First-principles data

The band of the bend of OH bonded to Si (the lower in wavenumber of 2 such; one mode per cell) at the reacting site after the step O-H* + HfCl4 → O-HfCl3* + HCl on α-quartz SiO2(10-10) surface with 7.6 vicinal silanols/nm² (1.3 nm² cell) was studied in rev-vdW-DF2 (remark: not checked against measurements; the product may have lower forms), where its IR intensity per cell from the dynamic dipole normal to the surface equals 30 km/mol.